Calculated properties

| formula | symmetry | method | lowest Γ-point phonon frequency excluding acoustic modes (imaginary reported as negative) [cm^-1] |
|---|---|---|---|
| CuInSe2 | P3m1 | PET-MAD-S 1.6 (machine-learned potential) | 33.11 |